First-principles data

Q: What does r2SCAN give for cleavage along a (111) plane doped with Ge at Si sites in cubic CoSi₂ (Fm3̄m, No. 225) (fluorite lattice, Ge sheet at 2.05 per nm² = 1 per 4 2D primitive cells, neutral cell, interplanar spacing at the cut 1.53 Å, Si termination on both cleaved faces) (remark: not checked against measurements)?
A: The change in relaxed ideal work of fracture per Ge atom (energy at the new surface minus that in the bulk, negative if embrittling) is -0.71 eV, the change in relaxed work of separation ΔW_sep/W_sep,0 relative to the pure crystal is -6.9 % and the energy per unit cross-sectional area to cleave into two relaxed surfaces is 3.13 J m-2.